Simulation summary

DD-RSH-CAM predicts that the lanthanum yttrium lutetium oxide La2Y3LuO9 (space group No. 156) has a computed largest Eg near the Fermi energy of 6.795 eV and a computed E_LUMO − E_HOMO of 6.795 eV. r2SCANh predicts that a neutral Ni vacancy (next to 4 N) in RbNiC2N2Br (space group I4/mmm) (28-atom cell) (remark: doubtful) has a computed largest Eg near the Fermi energy of 1.026 eV, a computed E_LUMO − E_HOMO of 1.026 eV, a net spin magnetisation per cell of 2 μ_B and a largest atomic spin magnetic moment of 1.651 μ_B. HSE06 gives the strontium bismuth zirconium oxide SrBi2ZrO6 (space group No. 146) a computed largest Eg near the Fermi energy of 4.322 eV and a computed E_LUMO − E_HOMO of 4.322 eV. mBEEF predicts that GeCu2O4 (space group C2/c) has a computed largest Eg near the Fermi energy of 1.040 eV and a computed E_LUMO − E_HOMO of 1.040 eV.